Calculated properties

Task: estimate the HSE06 on r2SCAN geometries result for a Zn atom (bonded to 5 O at 1.96 to 2.36 Å) in a-InGaZnO4 (cooling rate 3 K/ps) (defect-free quenched configuration #5) (remark: such values missed their lab check; a learned potential made the glass).
Answer: ⁶⁷Zn C_Q 27.4 MHz